rhombohedral Mg₃RuO₆(11-20) slab (#148) by r2SCAN meta-GGA → γ_surf 1.05 J m⁻²